Task: estimate the r²SCAN result for Ag2Au3Sb [Cmmm, no. 65].
Answer: elastic shear modulus 14.5 GPa, elastic modulus (E) 41.6 GPa, negative ratio of transverse to axial strain 0.44, calculated density 13.7 g/cm³, bulk modulus (K) 110 GPa and AU 1.5

Task: estimate the r2SCAN with spin–orbit coupling result for RaNiO2 [Cmcm, no. 63].
Answer: spin splitting of the valence band 0.00 meV, linear-in-k valence-band spin-splitting parameter 0.00 eV Å, conduction-electron spin splitting 0.00 meV and SOC-induced spin-splitting parameter α (conduction band) 0.00 eV Å

Q: What does r²SCAN give for MnTi2S4 [C2/m, no. 12]?
A: The logarithmic volume derivative of the magnetic moment is 0.85 and the bulk modulus (K) is 69.7 GPa.

Task: estimate the r2SCAN+rVV10 shifted to the HSE06 gap result for Sr(HSeO3)2 [P-1, no. 2].
Answer: direct-transition absorption onset at α = 1 × 10⁴ cm⁻¹ 5.95 eV, calculated offset of the absorption onset above the band gap 0.16 eV, direct-transition absorption onset at α = 10 × 10⁴ cm⁻¹ 6.23 eV, α_dir(589 nm) 0.00 per μm and ideal solar cell efficiency for a 0.5 μm thick absorber with direct absorption only 0.0 %

Q: What does r²SCAN give for Ta5W [C2/m, no. 12]?
A: The calculated SOC-corrected band gap is 0.00 eV.

Task: estimate the r²SCAN result for Sc3IrO [Pm-3m, no. 221].
Answer: average partial charge on scandium by Bader partitioning 1.52 e, average partial charge on iridium by Bader partitioning -3.04 e and average partial charge on oxygen by Bader partitioning -1.53 e

Q: What does r²SCAN give for CaLa2YS4 [P2/m, no. 10]?
A: The absorption cross section per unit volume of a small sphere in water from 400 to 700 nm is 35 μm²/μm³ and the absorption cross section per unit volume of a small sphere in water from 700 to 1350 nm is 22 μm²/μm³.

Q: What does r²SCAN give for WRhZn [P4/nmm]?
A: The unscreened free-carrier plasma energy ħω_p is 5.21 eV, the lowest unscreened intraband plasma energy over electric-field directions is 4.26 eV, the lowest plasmon energy is 14.55 eV, the opaque-surface solar absorptance α_sol is 38 %, the luminous transmittance T_lum for a 10 nm thin film is 12 % and the width of the photon-energy range with hyperbolic dispersion is 0.00 eV.

Q: What does r²SCAN give for SiO2 [C2/m, no. 12]?
A: The hole effective mass along the b axis is 1.0 m0 and the effective mass of holes at 3° to the bc-plane normal is 6.1 m0.

Task: estimate the r²SCAN result for Ca2MgAl [Fm-3m, no. 225] (remark: metallic, and in good metals electrons carry most of the heat).
Answer: B/G 1.46, longitudinal elastic wave velocity (vl) 5.74 km s⁻¹, shear sound velocity 3.43 km s⁻¹, average elastic wave velocity vm 3.80 km s⁻¹, Debye temperature 373 K and lower limit of lattice thermal conductivity 0.76 W/mK

Task: estimate the r²SCAN result for Ga2SiS [I-42d].
Answer: single-crystal elastic constant C11 104 GPa, single-crystal elastic constant C12 54.4 GPa, single-crystal elastic constant C13 48.1 GPa, single-crystal elastic constant C33 110 GPa, single-crystal elastic constant C44 51.4 GPa and single-crystal elastic constant C66 56.1 GPa

Q: What does r²SCAN give for CuPtIrS4 [Imma, no. 74]?
A: The hole effective mass along the b axis is 0.91 m0, the hole effective mass along the c axis is 0.96 m0 and the hole effective mass along [100] is 2.5 m0.

Task: estimate the r²SCAN result for ZrCu3Zn2 [P63/mmc, no. 194].
Answer: width of the photon-energy range with hyperbolic dispersion 0.00 eV and mean interband ε″ (800–2500 nm) 42

Task: estimate the r²SCAN result for AgPF6 [Fm-3m, no. 225].
Answer: Vzz(Ag) 0.00 ×10²¹ V/m², Vzz(P) 0.00 ×10²¹ V/m², Vzz(F) 20.9 ×10²¹ V/m² and F quadrupolar asymmetry parameter ηQ 0.00

Task: estimate the r2SCAN+rVV10 result for La3YSe4 [Cmmm, no. 65].
Answer: unscreened free-carrier plasma energy ħω_p 5.18 eV, lowest unscreened intraband plasma energy over electric-field directions 5.10 eV, lowest plasmon energy 11.54 eV, localised surface plasmon Q factor (−ε1/ε2) for 633 nm light 0.75, opaque-surface solar absorptance α_sol 40 % and luminous transmittance T_lum for a 10 nm thin film 70 %

Q: What does r2SCAN shifted to the HSE06 gap give for CaAu2F8 [I422, no. 97]?
A: The n∞ is 1.64, the optical dielectric constant is 2.69, the refractive index n (λ = 589 nm) is 1.66, the long-wavelength Δn is 0.104, the optical anisotropy Δn (589 nm) is 0.113 and the Abbe coefficient is 41.